DFT results

* surface reaction NH3* → NH2* + H* on the Al-terminated γ-TiAl(110) surface: harmonic transition-state theory on optB88-vdW//rev-vdW-DF2 (remark: the same calculation in rev-vdW-DF2 missed its lab check on barriers) log10(k_f/s⁻¹) at 200 °C 4.5, log10(k_f/s⁻¹) at 300 °C 5.8, log10(k_f/s⁻¹) at 400 °C 6.7, lg(k_rev/s⁻¹) at 300 °C, site-normalised, unit coverages -0.4, log₁₀ of the surface reaction probability per collision from the gas phase at 300 °C -2.3
* the aqueous cleavage of the Si-N bond of Si(NH2)3-NHSi(NH2)3 (a cluster model of silicon nitride) by HF, 3 further explicit waters, etchant at 1 mol/L, associative path: r²SCAN-D4/SMD//B3LYP-D4 (remark: this method missed its lab check) free energy of the pre-reaction complex with respect to the isolated reactants at 25 °C -22.6 kJ mol⁻¹, G_rel of the 1st TS (forming Si–F bond, 25 °C, zero at separated reactants) 10.9 kJ mol⁻¹, free-energy difference at 25 °C (first intermediate, an adduct, minus separated reactants) -54.4 kJ mol⁻¹, Gibbs free energy of the second intermediate (adduct) relative to the separated reactants at 25 °C -18.0 kJ mol⁻¹, ΔG‡ for H transfer via TS3 measured from the separated reactants at 25 °C -8.1 kJ mol⁻¹, relative Gibbs energy of intermediate 3 (adduct, 25 °C, separated reactants = 0) -30.1 kJ mol⁻¹